First-principles data

formula  space group  system  theory  energy relative to the unstrained structure [meV atom⁻¹]  tension-positive uniaxial stress [GPa]
As2 Co1 Li2 Mn1  P-4m2, #115  +0.8% uniaxial strain along [100]  MACE-MPA-0 (machine-learned potential)  0.272  0.730